First-principles data

formula & space group & case & method & remark & calculated band-gap energy [eV] & experimental value \\
\hline
S$_4$Sn$_3$Sr & R3, no. 146 & - & r²SCANh & - & 2.12 & - \\
orthorhombic LiO$_5$PTi & - & - & r²SCAN & - & 3.66 & - \\
Al$_2$O$_6$Se & P$\bar{3}$1m, no. 162 & - & r²SCAN & - & 1.20 & - \\
Ti3TaFe2NiIrAs4 & P2221 & - & r²SCAN & - & 0.72 & - \\
Al$_2$As$_4$GaTl & I$\bar{4}$2m, no. 121 & - & r²SCAN+rVV10 & - & 0.90 & - \\
BaMgO$_6$Pt$_2$ & P6$_3$/mcm, no. 193 & - & HSE06 & - & 4.04 & - \\
stannite-type CuGaS$_4$Zn$_2$ & - & - & HSE06 & - & 2.62 & - \\
BeLiSb & R3m, no. 160 & - & HSE06 & - & 1.49 & - \\
Ge5P12Se5 & Pm & - & HSE06 & - & 0.72 & - \\
calcite-type BFeO$_3$ & R$\bar{3}$c, no. 167 & - & HSE06 & - & 3.67 & - \\
AgI & P3$_2$21, no. 154 & - & DD-r²SCANH with spin-orbit coupling & - & 2.42 & AgI (phase not stated): band gap = 2.8 eV (298 K) \\
Al$_2$MgN$_4$Si & I$\bar{4}$2m, no. 121 & - & DD-r²SCANH & - & 5.51 & - \\
BiO$_{12}$TbV$_2$W$_2$ & Pc, no. 7 & - & r²SCAN+U & 4f levels left out & 1.21 & - \\
Al$_2$CuNaTe$_4$ & C2/m, no. 12 & - & DD-RSH-CAM with spin-orbit coupling & - & 2.16 & - \\
TlCu2NbS4 & Ama2 & - & HSE06 & - & 2.64 & - \\
MgSe$_2$ & Pnnm, no. 58 & - & HSE06 & - & 2.02 & - \\
ISW & F$\bar{4}$3m, no. 216 & - & HSE06 & - & 1.90 & - \\
Cs2Te3 & Cmc21 & - & DD-RSH-CAM with spin-orbit coupling & - & 1.53 & - \\
AlPSi & P3m1, no. 156 & - & DD-r²SCANH & - & 1.78 & - \\
LaRh$_3$Te$_6$ & Cmc2$_1$, no. 36 & no spin & HSE06 & - & 0.77 & - \\
ordered Ga$_{0.5}$Al$_{0.5}$N & P3m1, no. 156 & - & HSE06 & - & 4.24 & - \\
Li$_5$NbO$_5$ & C2/m, no. 12 & - & DD-RSH-CAM with spin-orbit coupling & - & 6.35 & - \\
BBe$_2$Sc & Cmcm, no. 63 & - & r²SCAN & - & 0.00 & - \\
double perovskite Eu$_2$HoO$_6$Ta & - & - & HSE06 & 4f levels left out & 2.06 & - \\
Ag$_2$AuRhS$_4$ & Pbam, no. 55 & - & HSE06 & - & 1.43 & - \\
AgCu2TaSe4 & P-42m & - & r²SCAN & - & 1.73 & - \\
CsO$_{24}$Ti$_4$TlV$_6$ & P2$_1$, no. 4 & - & r²SCAN+U & - & 2.78 & - \\
BiNa$_3$Se$_3$ & P2$_1$3, no. 198 & - & DD-r²SCANH with spin-orbit coupling & - & 2.31 & - \\
Be4Al4C2Se3S3 & Pmm2 & - & r²SCAN & - & 1.72 & - \\
BBe$_2$CuSe$_4$ & I$\bar{4}$2m, no. 121 & - & HSE06 & - & 3.03 & - \\
As$_4$Ge$_2$MgZn & Pc, no. 7 & - & HSE06 & - & 1.28 & - \\
Ca$_3$HfO$_{18}$Sn$_5$Sr$_3$ & P2$_1$/m, no. 11 & - & HSE06 & - & 4.40 & - \\